Calculated properties

r2SCAN on r2SCAN+rVV10 geometries predicts that a Si atom (in SiH3; bonded to 3 H, and to 2 Zr of the surface) of reacted Si2H6 (split into SiH3 (on O) and SiH3 (on Zr)) on clean monoclinic ZrO2(-111) surface (0.75 nm⁻² coverage) (remark: other products may be lower) has a Bader charge of Si (ground state) of 1.48 e, a Bader charge of Si (with the core hole, counting its charge) of 0.95 e and an adsorbate's gain of Bader electrons with the core hole (which overstates the charge transfer) of 0.37.